Computed values

Calculations on one impact of a neutral 50 eV Ar atom on reconstructed variant of F-bearing amorphous Al₂O₃ (normal incidence, aimed at a point 0.1 Å from the middle of the widest gap between the top atoms, trajectory passing 0.39 Å from Al 1.4 Å below the top and 1.55 Å from O 0.9 Å below the top, slab at 0 K) with r²SCAN molecular dynamics (remark: one trajectory, not a mean; a learned potential made the glass) yield a minimum over time of the distance from the projectile to the nearest Al atom of 1.35 Å, a minimum over time of the distance from the projectile to the nearest F atom of 2.26 Å, a minimum over time of the distance from the projectile to the nearest O atom of 1.84 Å, a maximum recoil energy Er,max of Al slab atoms of 21.05 eV, a maximum recoil energy Er,max of O slab atoms of 18.51 eV and a maximum recoil energy Er,max of F slab atoms of 0.32 eV.